Calculated properties

Crystal & Symmetry & Method & Remark & E$_{form}$ [eV per atom] \\
\hline
rhombohedral BiCdSbTe & #160 & SCAN & doubtful: it includes the strain energy of another functional's geometry & -0.08 \\
monoclinic Rb$_{2}$SnGeSbBi & #8 & PET-OMat-S+D3(BJ) (machine-learned potential) & - & -0.23 \\
orthorhombic cadmium hafnate (CdHfO$_{3}$) & #63 & MACE-MPA-0 (machine-learned potential) & - & -2.59 \\
orthorhombic Ba$_{3}$SiO & #74 & PBEsol+D3(BJ) & doubtful: it includes the strain energy of another functional's geometry & -1.46 \\
trigonal TlSiO$_{3}$ & #162 & SevenNet-0 (machine-learned potential) & - & -1.43 \\
tetragonal yttrium niobium silicide YNbSi & #129 & LAK & doubtful: it includes the strain energy of another functional's geometry & -0.67 \\
tetragonal tantalum ruthenium silicide TaRu$_{5}$Si$_{4}$ & #123 & r²SCAN+SOC & - & -0.62 \\
hexagonal barium gold tin arsenide Ba$_{2}$Au$_{2}$SnAs & #187 & MACE-MPA-0 (machine-learned potential) & - & -0.80 \\